Computed values

yttrium-doped wurtzite Al0.83Sc0.17N (8.33% of cation sites), zero pressure, one Al36Sc8Y4N48 SQS, single-domain state by r2SCAN+rVV10 (remark: this method missed its lab check) → piezoelectric tensor component d33 14.2 pm/V, piezoelectric tensor component d31 -5.5 pm/V, piezoelectric tensor component d15 -3.2 pm/V, d33,f piezo coefficient of a clamped thin film (c-axis direction) 8.66 pm/V
w-Ga0.75Sc0.25N with 6.25% O on the anion sublattice and 2.08% compensating vacancies on the cation sublattice, zero pressure, one Ga35Sc12N45O3 SQS, single-domain state by HSE06 (remark: the same calculation in r2SCAN+rVV10 missed its lab check) → piezoelectric tensor component d33 9.1 pm/V, piezoelectric tensor component d31 -3.8 pm/V, piezoelectric tensor component d15 -3.3 pm/V, d33,f piezo coefficient of a clamped thin film (c-axis direction) 5.74 pm/V
cation–anion codoped Pca2₁ ZrO2 (Al on 3.12% of cation sites, F on 1.56% of anion sites), zero external stress, one Zr31AlO63F SQS supercell, one domain, index 1 for the long axis and 3 for the polar axis, pointing along P relative to fluorite by HSE06 (remark: not checked against measurements) → piezoelectric tensor component d33 -1.5 pm/V, piezoelectric tensor component d31 -5.6 pm/V, piezoelectric tensor component d32 -2.4 pm/V, piezoelectric tensor component d15 -5.6 pm/V, piezoelectric tensor component d24 7.2 pm/V, d33,f piezo coefficient of a clamped thin film (c-axis direction) -3.59 pm/V
wurtzite Al0.67Sc0.33N with Si on 8.33% of the cation sites and C on 8.33% of the anion sites, stress-free, one quasi-random Al28Sc16Si4C4N44 cell, single domain by r2SCAN (remark: the same calculation in r2SCAN+rVV10 missed its lab check) → piezoelectric tensor component d33 21.8 pm/V, piezoelectric tensor component d31 -7.7 pm/V, piezoelectric tensor component d15 -1.9 pm/V, d33,f piezo coefficient of a clamped thin film (c-axis direction) 12.59 pm/V